First-principles data

Calculations on the reaction CH2CH* → C2H2* + H* on Al-terminated D023-ZrAl3(110) with r2SCAN+rVV10//rev-vdW-DF2 (remark: not checked against measurements) yield a reaction energy for separately adsorbed reactants and products of -0.27 eV.
With DFT-r2SCAN, we obtain for an interstitial O defect in the near-interface region of an Al$_2$O$_3$/4H-SiC(0001) stack (5.0 Å inside 4H-SiC at interface 2 with Al$_2$O$_3$ (C face, (000$\bar{1}$)), bonds to 1 C plus 2 Si in the +2 charge state and to 3 Si in the -2 charge state) (remark: one site in one model; involves a charge that breaks a bond of the interface's own; the same calculation in HSE06 missed its lab check) a disproportionation energy U_eff for 2 D^q → D^(q+1) + D^(q−1), q = 0 of 2.18 eV and a disproportionation energy U_eff for 2 D^q → D^(q+1) + D^(q−1), q = -1 of 0.64 eV.
Calculations on the band of the antisymmetric Zn-O stretch of O bonded to two Zn and Zr (one mode per cell) at the reacting site before the step O-ZrCl3* + H2O → O-ZrCl2(OH)* + HCl (earlier: ZrCl4 binds at O-H and loses Cl as HCl) on amorphous InGaZnO$_4$ with 6.9 OH/nm² (1.2 nm² surface cell) with DFT-PBEsol (remark: such values missed their lab check in r2SCAN+rVV10; one small patch, and a learned potential made the glass; other bonds also changed, which the equation doesn't show; less sure, as it couples to atoms that were held) yield a harm. freq. of 447 cm-1.
Calculations on MoOCl$_3$* → MoCl$_3$* + O* on Mo(110) precovered with 8.0 Cl/nm² (supercell area of 1.12 nm²) with harmonic transition-state theory on r2SCAN+rVV10//rev-vdW-DF2 (remark: the same calculation in rev-vdW-DF2 missed its lab check on clean surfaces' barriers; the layer rearranges into a higher form than its reference, and a lower one may exist; may be too fast, as any rise to the separated fragments isn't counted) yield a lg(k$_{fwd}$/s⁻¹) at 200 °C of 3.0, a lg(k$_{fwd}$/s⁻¹) at 300 °C of 4.7, a lg(k$_{fwd}$/s⁻¹) at 400 °C of 5.9 and a log10 of the reactive sticking coefficient at 300 °C, neglecting site blocking by the layer of -7.1.
With DFT-PBEsol, we obtain for the band of the Al-O stretch of OH bonded to two Al and Hf (mixed with the Hf-O stretch of OH bonded to Hf; one mode per cell) at the reacting site after the step O-HfCl3* + H2O → O-HfCl2(OH)* + HCl (earlier: HfCl4 binds at O-H and loses Cl as HCl) on hydroxylated α-Al2O3(0001), with 15.3 bridging OH per nm² (1.4 nm² cell) (remark: such values missed their lab check in r2SCAN+rVV10; the product may have lower forms; less sure, as it couples to atoms that were held) a harm. freq. of 625 cm-1.
With PBEsol on HSE06 geometries, we obtain for the C-Ti pair ($\mathrm{C_{O}}$–$\mathrm{Ti_{Hf}}$) in orthorhombic HfO$_2$ (space group #29) (charge +1, spin 1/2, on the O site with 3 Hf at a mean 2.10 Å, about C1 symmetry, nucleus: O with 3 Hf at 2.12 to 2.22 Å and 1 Ti at 2.19 Å, 2.91 Å from the atom with the most spin) (remark: this charge is never the stable one; the electron may be partly the host's own) a ¹⁷O isotropic hyperfine coupling constant of -6.61 MHz, an anisotropic ¹⁷O hyperfine coupling constant b (A∥ = a + 2b) of -2.36 MHz, a ¹⁷O quadrupolar coupling constant C$_Q$ of -1.55 MHz and a local spin population from Voronoi analysis of 0.018 electrons.
Calculations on the reaction Zr(OCH3)2* + F* + Si(CH3)3(OCH3)(g) → Zr(OCH3)3* + SiF(CH3)3(g) at the added Zr atom (originally bonded to 6 F) on β-ZrF$_4$(100) plus one ZrF$_4$ formula unit (1.54 nm² supercell) with HSE06-D3(BJ)//r2SCAN+rVV10 (remark: not checked against measurements) yield an energy of reaction for ligand uptake of -0.50 eV.
With r2SCAN with HSE06 band edges, we obtain for Pd on Ge's site in alpha-quartz GeO2 (space group P3121) (remark: such peaks were too low in GaN) a PL band maximum ħω_max for radiative capture of a VBM hole in charge state -1 of 2.24 eV.
Calculations on a free-standing 2.93 nm thick (100) film of TiSi (space group Pnma) (36 atomic layers, both faces Ti-terminated and cut 0.86 Å above the next Si layer, 300 K, current along [001]) with RPBE on rescaled r2SCAN geometries (remark: not checked against measurements) yield a Sharvin conductance per unit width with E$_F$ shifted by -0.2 eV of 10.1 G₀/nm, a Sharvin conductance per unit width with E$_F$ shifted by -0.1 eV of 7.43 G₀/nm, a Sharvin conductance per unit width with E$_F$ shifted by +0.1 eV of 10.1 G₀/nm and a Sharvin conductance per unit width with E$_F$ shifted by +0.2 eV of 11.9 G₀/nm.
Calculations on an In atom (bonded to 5 O at 2.12 to 2.34 Å) in amorphous In-Ga-Zn-O (In:Ga:Zn = 5:1:6) (quenched structure 6, no defects) with r2SCAN with semicore states (remark: such values missed their lab check, which had only other elements; a learned potential made the glass) yield a ¹¹⁵In quadrupole coupling C_Q (eQV_zz/h) of 261 MHz.
With DLPNO-CCSD(T)/CBS//B3LYP-D4 plus ωB97M-V/SMD solvation, we obtain for the reaction H$_2$O$_2$ + Mo(O)$_2$(OH)(NHMo(O)$_2$(OH)) → Mo(O)$_2$(OH)(NH$_2$) + Mo(O)$_2$(OH)(OOH) in aqueous solution (1 M undissociated species in pure water, implicit solvent only) (remark: checked against only a few measurements) a Gibbs free energy change for the reaction at 25 °C of -58.7 kJ/mol.
With DFT-PBEsol, we obtain for the band of the bend of CH bonded to two C and Ru (mixed with the C-C stretch of CH bonded to two C and Ru; the 3rd highest in wavenumber of 7 such; one mode per cell) at the reacting site after the step C5H5* → C5H4* + H* (earlier: Cp is adsorbed alone) on adsorbate-free Ru(0001) (1.0 nm² surface cell) (remark: not checked against measurements; the product may have lower forms) an integrated IR absorption intensity per cell, polarised along the surface normal of 0.2 km/mol.